Simulation summary

Task: estimate the r2SCAN+rVV10 result for beta-tellurium(IV) oxide.
Answer: shear modulus of elasticity 19.4 GPa, E-modulus 49.8 GPa, Poisson ratio 0.28, D_calc 5.80 g/cm³, bulk modulus 35.5 GPa and A_U 2.6
In the lab, it shows a density of 5.9 g/cm³ (orthorhombic, 298 K) and a bulk modulus of 51.3 GPa (orthorhombic). In the lab, TeO2 (P41212) shows a Young's modulus of 45 GPa and a Poisson's ratio of 0.33. In the lab, TeO2 (paratellurite, P41212) shows a shear modulus of 20.4 GPa (298 K, isotropic average).

Task: estimate the DFT-r2SCAN result for ordered Hg0.25Cd0.75O (Pmn2_1).
Answer: shear modulus of elasticity 11.5 GPa, E-modulus 33.2 GPa, Poisson ratio 0.44, D_calc 7.53 g/cm³, bulk modulus 84.8 GPa and A_U 0.73

Task: estimate the DFT-r2SCAN result for Zn4B6O12Te (I-43m).
Answer: shear modulus of elasticity 87.9 GPa, E-modulus 228 GPa, Poisson ratio 0.30, D_calc 4.61 g/cm³, bulk modulus 190 GPa and A_U 0.10

Task: estimate the DFT-r2SCAN result for Sc2FePt3Si4 (P-4m2).
Answer: shear modulus of elasticity 45.5 GPa, E-modulus 124 GPa, Poisson ratio 0.37, D_calc 8.87 g/cm³, bulk modulus 155 GPa and A_U 1.2

Task: estimate the DFT-r2SCAN result for LaPtSi (I41md).
Answer: shear modulus of elasticity 39.3 GPa, E-modulus 106 GPa, Poisson ratio 0.35, D_calc 9.02 g/cm³, bulk modulus 114 GPa and A_U 0.09

Q: What does DFT-r2SCAN give for CaMnAl11 (C2/m)?
A: The shear modulus of elasticity is 43.8 GPa, the E-modulus is 110 GPa, the Poisson ratio is 0.26, the D_calc is 2.95 g/cm³, the bulk modulus is 75.6 GPa and the A_U is 0.21.

Task: estimate the DFT-r2SCAN result for ZnBeS2 (Pmc21).
Answer: shear modulus of elasticity 48.4 GPa, E-modulus 122 GPa, Poisson ratio 0.26, D_calc 3.41 g/cm³, bulk modulus 86.6 GPa and A_U 0.18

Task: estimate the DFT-r2SCAN result for ordered LaPd2In0.5Al0.5 (P-3m1).
Answer: shear modulus of elasticity 31.1 GPa, E-modulus 83.5 GPa, Poisson ratio 0.34, D_calc 8.16 g/cm³, bulk modulus 85.9 GPa and A_U 0.17

Q: What does DFT-r2SCAN give for Hf3Al2N (P4132)?
A: The shear modulus of elasticity is 98.2 GPa, the E-modulus is 244 GPa, the Poisson ratio is 0.24, the D_calc is 10.4 g/cm³, the bulk modulus is 159 GPa and the A_U is 0.00.

Q: What does DFT-r2SCAN give for Nb6PdAu (Pm-3)?
A: The shear modulus of elasticity is 71.8 GPa, the E-modulus is 192 GPa, the Poisson ratio is 0.34, the D_calc is 10.2 g/cm³, the bulk modulus is 194 GPa and the A_U is 1.1.

Task: estimate the r2SCAN+rVV10 result for In2SeS2 (P-3m1).
Answer: shear modulus of elasticity 21.9 GPa, E-modulus 55.6 GPa, Poisson ratio 0.27, D_calc 5.24 g/cm³, bulk modulus 33.2 GPa and A_U 2.9

Q: What does DFT-r2SCAN give for La3Zn2Ge4 (C2/m)?
A: The shear modulus of elasticity is 54.5 GPa, the E-modulus is 132 GPa, the Poisson ratio is 0.21, the D_calc is 6.71 g/cm³, the bulk modulus is 76.3 GPa and the A_U is 0.15.

Task: estimate the DFT-r2SCAN result for Hf2Rh6B (Fm-3m).
Answer: shear modulus of elasticity 117 GPa, E-modulus 303 GPa, Poisson ratio 0.29, D_calc 12.8 g/cm³, bulk modulus 246 GPa and A_U 0.08

Q: What does DFT-r2SCAN give for Ni5GaSi (P4/mmm)?
A: The shear modulus of elasticity is 72.2 GPa, the E-modulus is 193 GPa, the Poisson ratio is 0.34, the D_calc is 8.06 g/cm³, the bulk modulus is 197 GPa and the A_U is 1.8.

Q: What does r2SCAN+U give for Ca2CrHfO6 (P2_1/c)?
A: The shear modulus of elasticity is 103 GPa, the E-modulus is 261 GPa, the Poisson ratio is 0.26, the D_calc is 5.82 g/cm³, the bulk modulus is 183 GPa and the A_U is 0.11.

Task: estimate the DFT-r2SCAN result for Hf3NbAl2C2 (P3m1).
Answer: shear modulus of elasticity 116 GPa, E-modulus 279 GPa, Poisson ratio 0.20, D_calc 9.18 g/cm³, bulk modulus 154 GPa and A_U 0.05

Task: estimate the DFT-r2SCAN result for Mg2Pt3Si (R-3m).
Answer: shear modulus of elasticity 73.4 GPa, E-modulus 192 GPa, Poisson ratio 0.31, D_calc 11.4 g/cm³, bulk modulus 167 GPa and A_U 0.80

Q: What does DFT-r2SCAN give for YRh2IrC (P4/mmm)?
A: The shear modulus of elasticity is 81.4 GPa, the E-modulus is 218 GPa, the Poisson ratio is 0.34, the D_calc is 11.5 g/cm³, the bulk modulus is 221 GPa and the A_U is 0.21.

Task: estimate the DFT-r2SCAN result for V4PdPt5 (P4/mmm).
Answer: shear modulus of elasticity 113 GPa, E-modulus 290 GPa, Poisson ratio 0.28, D_calc 14.9 g/cm³, bulk modulus 220 GPa and A_U 0.89

Task: estimate the DFT-r2SCAN result for MgCdSnO4 (Imma).
Answer: shear modulus of elasticity 51.8 GPa, E-modulus 138 GPa, Poisson ratio 0.34, D_calc 5.98 g/cm³, bulk modulus 141 GPa and A_U 1.1

Q: What does DFT-r2SCAN give for MnRhP2 (Pmc2_1)?
A: The shear modulus of elasticity is 88.7 GPa, the E-modulus is 211 GPa, the Poisson ratio is 0.19, the D_calc is 6.81 g/cm³, the bulk modulus is 114 GPa and the A_U is 0.16.

Task: estimate the DFT-r2SCAN result for ordered La3Sn0.5Ge0.5 (P4/mmm).
Answer: shear modulus of elasticity 23.6 GPa, E-modulus 60.2 GPa, Poisson ratio 0.28, D_calc 6.94 g/cm³, bulk modulus 45.0 GPa and A_U 0.39

Q: What does DFT-r2SCAN give for BaNi2Al3 (Cmcm)?
A: The shear modulus of elasticity is 51.8 GPa, the E-modulus is 130 GPa, the Poisson ratio is 0.26, the D_calc is 5.16 g/cm³, the bulk modulus is 88.9 GPa and the A_U is 0.75.

Task: estimate the DFT-r2SCAN result for Sc3RhGa3Ge2 (P-62m).
Answer: shear modulus of elasticity 72.5 GPa, E-modulus 179 GPa, Poisson ratio 0.23, D_calc 6.35 g/cm³, bulk modulus 111 GPa and A_U 0.17

Q: What does DFT-r2SCAN give for MgNi4Si2 (I4/mcm)?
A: The shear modulus of elasticity is 47.7 GPa, the E-modulus is 131 GPa, the Poisson ratio is 0.37, the D_calc is 6.01 g/cm³, the bulk modulus is 169 GPa and the A_U is 1.2.

Task: estimate the r2SCAN+rVV10 result for C16H6CoN10 (P2_1/c).
Answer: shear modulus of elasticity 8.7 GPa, E-modulus 22.3 GPa, Poisson ratio 0.28, D_calc 1.62 g/cm³, bulk modulus 11.9 GPa and A_U 3.9

Task: estimate the DFT-r2SCAN result for Sr3Ga2N4 (C2/c).
Answer: shear modulus of elasticity 55.2 GPa, E-modulus 139 GPa, Poisson ratio 0.26, D_calc 5.40 g/cm³, bulk modulus 97.9 GPa and A_U 0.55
Measurements on Sr3Ga2N4 (orthorhombic, Pnna) find a density of 5.204 g/cm³ (X-ray density).

Q: What does DFT-r2SCAN give for NaSr3TaO6 (R-3c)?
A: The shear modulus of elasticity is 57.7 GPa, the E-modulus is 146 GPa, the Poisson ratio is 0.26, the D_calc is 5.83 g/cm³, the bulk modulus is 102 GPa and the A_U is 0.10.

Task: estimate the r2SCAN+rVV10 result for MgInAlSe4 (I-4).
Answer: shear modulus of elasticity 17.6 GPa, E-modulus 45.3 GPa, Poisson ratio 0.29, D_calc 4.25 g/cm³, bulk modulus 35.8 GPa and A_U 1.5

Task: estimate the DFT-r2SCAN result for ErB2C2 (P4/mbm).
Answer: shear modulus of elasticity 135 GPa, E-modulus 327 GPa, Poisson ratio 0.22, D_calc 7.14 g/cm³, bulk modulus 168 GPa and A_U 0.99

Q: What does DFT-r2SCAN give for Li2PbTa2O7 (I4/mmm)?
A: The shear modulus of elasticity is 82.0 GPa, the E-modulus is 200 GPa, the Poisson ratio is 0.22, the D_calc is 8.09 g/cm³, the bulk modulus is 95.2 GPa and the A_U is 1.5.

Q: What does DFT-r2SCAN give for Y2Co5B4 (Fmmm)?
A: The shear modulus of elasticity is 108 GPa, the E-modulus is 273 GPa, the Poisson ratio is 0.26, the D_calc is 6.96 g/cm³, the bulk modulus is 190 GPa and the A_U is 0.32.